Simulation summary

At the r2SCAN level, Al1 Mn3 [Fm-3m] (remark: not the ground state) shows an average electron speed at the Fermi level of 3.831 10⁵ m/s.

At the PBEsol level, Ag1 Ba1 Sr1 [I4mm] (remark: doubtful) shows an average electron speed at the Fermi level of 3.490 10⁵ m/s.